Nb5MoSn2 (space group P-4m2) by DFT (r2SCAN) => cell volume per atom 18 Å^3/atom
AgFe4Hf5 (space group P4/mmm, tetragonal) by DFT (r2SCAN) => cell volume per atom 16 Å^3/atom
Pd3PtTe (space group C2/m, monoclinic) by DFT (r2SCAN) => cell volume per atom 17 Å^3/atom
Ca4In16Ni3 (space group P4/mmm, tetragonal) by DFT (r2SCAN) => cell volume per atom 23 Å^3/atom